Calculated properties

We ran hybrid DFT (HSE06) on the (110) face of defect-spinel Al2S3 (top layer half a plane of Al3S6, then Al, from the bulk band edges) and found that its CBM depth below vacuum is 4.3 eV. We ran DFT (r2SCAN) on the (011) surface of NaLuP2S6 (space group P-1) (ending in S over Na, from the bulk band edges) and found that its CBM depth below vacuum is 3.2 eV. When the (111) face of monoclinic Ca5GeSe6 (space group C2/m, No. 12) (top layer Ca2Se2, then CaGeSe2, from the bulk band edges) is calculated with r²SCAN+rVV10, the CBM depth below vacuum is 2.3 eV. We ran r²SCAN+rVV10 on the (100) face of tetragonal In2SeS2 (space group I4_1md, No. 109) (top layer half a plane of S, then In, from the bulk band edges) and found that its CBM depth below vacuum is 4.0 eV. When the (100) face of monoclinic zirconium selenide (ZrSe3) (space group P2_1/m, No. 11) (top layer Se, then Se and Zr, from the bulk band edges) is calculated with r²SCAN+rVV10, the CBM depth below vacuum is 4.6 eV. When the (-111) face of triclinic indium chromium titanium fluoride (In2CrTiF8) (space group P-1, No. 2) (top layer F, then F and F, from the bulk band edges) is calculated with hybrid DFT (HSE06), the CBM depth below vacuum is 3.0 eV. We ran DFT (r2SCAN) on the (112) face of triclinic yttrium hafnium oxide (Y4Hf3O12) (space group P-1, No. 2) (top layer O, then O and 4 O, from the bulk band edges) and found that its CBM depth below vacuum is 1.6 eV. We ran hybrid DFT (HSE06) on the (100) surface of NaGaBr4 (space group Pnma) (ending in 2 Br over Na, from the bulk band edges) and found that its CBM depth below vacuum is 2.9 eV. When the (110) surface of AgPdRhO4 (space group Imma) (ending in half a plane of Ag over 2 O, from the bulk band edges) is calculated with hybrid DFT (HSE06), the CBM depth below vacuum is 4.6 eV. We ran DFT (r2SCAN) on the (110) face of cubic holmium tin oxide (Ho2Sn2O7) (space group Fd-3m, No. 227) (top layer half a plane of O, then half a plane of HoSn, half a plane of O and HoSnO3, from the bulk band edges) (remark: 4f levels left out) and found that its CBM depth below vacuum is 2.9 eV. We ran r²SCAN+U on the (110) face of monoclinic MgFeSi2O6 (space group C2/c, No. 15) (top layer O, then Fe, from the bulk band edges) and found that its CBM depth below vacuum is 2.9 eV. We ran DFT (r2SCAN) on the (10-10) face of trigonal potassium iridium fluoride (K2IrF6) (space group P-3m1, No. 164) (top layer KF, then 2 F, from the bulk band edges) and found that its CBM depth below vacuum is 4.5 eV. When the (100) face of orthorhombic lanthanum bismuth copper sulfide (La2BiCuS5) (space group Pnma, No. 62) (top layer S, then Bi, from the bulk band edges) is calculated with hybrid DFT (HSE06), the CBM depth below vacuum is 3.8 eV. When the (001) face of tetragonal ordered Ba0.75Sr0.25S (space group P4/mmm, No. 123) (top layer BaS, then BaS and BaS, from the bulk band edges) is calculated with r²SCAN+rVV10, the CBM depth below vacuum is 2.0 eV. When the (010) surface of CH3O3PSn (space group P21/c) (ending in H over H and C, from the bulk band edges) is calculated with r²SCAN+rVV10, the CBM depth below vacuum is 1.7 eV. When the (001) face of monoclinic BeSnAsP (space group Cc, No. 9) (top layer half a plane of AsP, then BeSn, from the bulk band edges) is calculated with DFT (r2SCAN), the CBM depth below vacuum is 4.3 eV. When the (31-1) face of monoclinic nickel manganese oxide (Ni2Mn3O8) (space group C2/m, No. 12) (top layer O, then MnO2, from the bulk band edges) is calculated with hybrid DFT (HSE06), the CBM depth below vacuum is 4.7 eV. We ran DFT (r2SCAN) on the (110) face of monoclinic MgGa2TeO6 (space group C2/c, No. 15) (top layer O, then Ga and O, from the bulk band edges) and found that its CBM depth below vacuum is 3.9 eV. We ran hybrid DFT (HSE06) on the (11-1) face of monoclinic lead bismuth vanadium oxide (PbBiVO5) (space group C2/m, No. 12) (top layer Pb, then O, from the bulk band edges) and found that its CBM depth below vacuum is 2.4 eV. We ran DFT (r2SCAN) on the (001) face of monoclinic Sr2CaWO6 (top layer O, then 2 Sr, from the bulk band edges) and found that its CBM depth below vacuum is 1.2 eV. We ran DFT (r2SCAN) on the (100) face of orthorhombic strontium calcium titanium oxide (SrCaTi2O6) (space group Pmc2_1, No. 26) (top layer O, then Ti, from the bulk band edges) and found that its CBM depth below vacuum is 4.0 eV. We ran hybrid DFT (HSE06) on the (10-10) face of B4 MgSe (top layer MgSe, then MgSe, from the bulk band edges) and found that its CBM depth below vacuum is 3.2 eV. When the (100) face of alpha'-Sr2SiO4 (space group Pnma, No. 62) (top layer half a plane of Sr2O2, then Sr, O, 2 O, Si, Si, 2 O, O, Sr and Sr2O2, from the bulk band edges) is calculated with hybrid DFT (HSE06), the CBM depth below vacuum is -1.1 eV. We ran r²SCAN+rVV10 on the (111) face of monoclinic NiS6F2 (space group C2/m, No. 12) (top layer S, then S, S (out of SF), S (out of SF) and S, from the bulk band edges) and found that its CBM depth below vacuum is 4.1 eV.